Computed values

When a single Hf adatom at an A step (with a square microfacet) of Ir(111) is calculated with transition-state theory on r2SCAN+rVV10 (remark: this method missed its lab check on barriers), the rate constant k(25 °C) per path for hops along the step's lower edge is 9.2 s⁻¹, the rate constant k(100 °C) per path for hops along the step's lower edge is 1800 s⁻¹, the rate constant k(250 °C) per path for hops along the step's lower edge is 760000 s⁻¹ and the rate constant k(400 °C) per path for hops along the step's lower edge is 2.1e+07 s⁻¹.